DFT results

We ran DFT-r2SCAN on a free-standing [0001] nanowire (d = 1.06 nm) of Ni2Al3 in P-3m1 (32 atoms per repeat, as Al19Ni13) and found that its mean change in bond length on relaxing from the ideal cut is -1.1 % and its largest distance between nuclei across the wire is 9.0 Å.
When a free-standing 0.61 nm diameter [0001] nanowire of VSi2 in P6222 (15 atoms per repeat, as V5Si10) is calculated with DFT-r2SCAN (remark: partly reconstructed from the ideal cut; magnetic here, unlike the bulk, perhaps spuriously), the mean change in bond length on relaxing from the ideal cut is 6.2 % and the largest distance between nuclei across the wire is 5.6 Å.